Simulation summary

a-In-Ga-O (cation ratio In:Ga = 1:2), Ga atom (bonded to 4 O; 3.92 Å from the defect) at an O vacancy holding one H (charge +1; as H on metal; the missing O was bonded to 1 In and 2 Ga; nearest metals Ga at 1.7 Å, In at 2.2 Å, Ga at 2.4 Å, In at 3.2 Å and Ga at 3.6 Å)
functional: HSE06 on r2SCAN geometries
remark: such values missed their lab check; a learned potential made the glass
C_Q(⁷¹Ga): 19.0 MHz